Calculated properties

Calculations on Mn₂Sr₂O₅ in Pbam, orthorhombic (300 K) with r2SCAN+U yield an upper cut-off frequency enclosing 50% of the integrated spectral thermal conductivity κ(ω) for 100 nm grains of 97 cm⁻¹ and an upper cut-off frequency enclosing 90% of the integrated spectral thermal conductivity κ(ω) for 100 nm grains of 284 cm⁻¹.
Calculations on AlBiCa₂O₆ in P2₁/c, monoclinic (600 K) with r2SCAN meta-GGA yield a lattice thermal conductivity along the a axis of 2.4 W/m·K, a b-axis lattice thermal conductivity of 2.4 W/m·K and a lattice thermal conductivity along [001] of 2.4 W/m·K.
With r2SCAN meta-GGA, we obtain for MgMoN2 in P63/mmc (at 600 K) a force from third-order IFCs as % of that from second-order IFCs at classical thermal displacements of 13, a four-phonon percentage of the total scattering rate of heat-carrying phonons of 5 and a percentage of κ_lat carried by phonon coherences of 1.
Calculations on AgLa₂P₂O in C2/m, monoclinic with r2SCAN with spin–orbit coupling (remark: The undoped crystal's own electrons and holes change the coefficient by 10 μV/K or more up to 10¹⁹ per cm³ at 600 K and up to 10²⁰ at 900 K, and the second set's often at heavier doping and lower temperature too. Those values hang on the gap, and on giving electrons and holes the same relaxation time. r2SCAN usually makes a gap too narrow. HSE06 gives these bands a gap of 0.57 eV) yield a Seebeck coefficient S of the undoped material in its most conductive direction at 300 K of -349 uV/K, a Seebeck coefficient S of the undoped material in its most conductive direction at 600 K of 144 uV/K, a Seebeck coefficient S of the undoped material in its most conductive direction at 900 K of 114 uV/K, a Seebeck coefficient S of the undoped material at 300 K along the axis of second-highest conductivity of 226 uV/K, a Seebeck coefficient S of the undoped material at 600 K along the axis of second-highest conductivity of -160 uV/K and a Seebeck coefficient S of the undoped material at 900 K along the axis of second-highest conductivity of -87 uV/K.
Calculations on n-type carriers in Bi₁₀O₂₄Se₃ in C2, monoclinic with r2SCAN with spin–orbit coupling yield a 600 K Seebeck coefficient when doped to 1e+18 carriers per cubic centimeter of -602 uV/K, a 600 K Seebeck coefficient when doped to 1e+19 carriers per cubic centimeter of -404 uV/K, a 600 K Seebeck coefficient when doped to 1e+20 carriers per cubic centimeter of -209 uV/K and a 600 K Seebeck coefficient when doped to 1e+21 carriers per cubic centimeter of -44 uV/K.
With r2SCAN+rVV10, we obtain for Sc2TeS2 in Immm an rms displacement u_rms of S along [100] at T = 298 K of 0.090 angstrom, an RMS atomic displacement (S, b axis, 298 K) of 0.073 angstrom and a u_rms,∥c(S, 298 K) of 0.102 angstrom.
Calculations on BeCsF₃ in Pnma, orthorhombic with r2SCAN meta-GGA yield a specific heat capacity at constant volume c_V (T = 298 K) of 0.489 J g⁻¹ K⁻¹.
With r2SCAN meta-GGA, we obtain for VCu₃Te₃Se in R3m, rhombohedral an electron Fröhlich coupling constant of 0.261, an electron-polaron binding energy E_b of 4.1 meV, an electron-polaron mass m_pol of 1.8 m_e, a dimensionless Fröhlich hole–phonon coupling constant of 0.128, a binding energy E_pol of a hole polaron of 2.0 meV and a hole polaron effective mass of 0.42 m_e.